We ran r2SCAN+rVV10 on Tl3Hg2Sc2F11 (C2/m, #12) (ISPIN = 1) and found that its enthalpy of formation is -2.82 eV/atom.
We ran HSEsol on AgGaSnSe4 (I-4) and found that its computed electronic band gap is 1.82 eV. In experiments on AgGaSnSe4 (tetragonal), the band gap is 1.7 eV.